Calculated properties

Formula	System	Method	Remark	Log10 of the equilibrium fractional coverage by the intact molecule, ignoring reactions (250 °C)
HfO₂ (amorphous, bare surface)	Mo(CO)6 adsorbed, A = 1.19 nm², P = 10 Pa	transition-state theory on optB88-vdW//r2SCAN+rVV10	not checked against measurements; one patch of a glass that a learned potential made	-4.1